Calculations on Zn$_{3}$CdS$_{2}$Se$_{2}$ in Amm2, orthorhombic with DFT (PBEsol) (remark: doubtful) yield an ε$_{∞}$ (isotropic average) of 6.897, an average lattice thermal conductivity at room temperature of 8.187 W/m-K, a κ$_{l}$,avg (300 K, no isotope scattering) of 8.445 W/m-K and a directionally averaged long-wavelength refractive index of 2.626.